First-principles data

| formula | case | method | remark | eigenvalue of A(²⁹Si) closest to zero [MHz] | middle principal silicon-29 HFC value by magnitude [MHz] | ²⁹Si HF tensor principal value Aii (largest in magnitude) [MHz] |
|---|---|---|---|---|---|---|
| β-trisilicon tetranitride | complex formed by an Al substitutional on Si and a Ti substitutional on Si (Al_Si–Ti_Si), charge 0, spin 1/2, about C1 symmetry, nucleus: Si with 4 N at 1.73 to 1.74 Å, 3.34 Å from the atom with the most spin | HSE06 | the isotropic part lacks core polarization | 4.26 | 5.71 | 5.93 |
| zincblende carborundum | complex formed by an Al substitutional on Si and a B substitutional on C (Al_Si–B_C), 3C polytype, charge -1, spin 1/2, about C3v symmetry, nucleus: Si with 3 C at 1.89 to 1.91 Å and 1 B at 1.91 Å, 1.91 Å from the atom with the most spin, mean of 3 alike | HSE06 | the isotropic part lacks core polarization | 16.3 | 20.4 | 22.8 |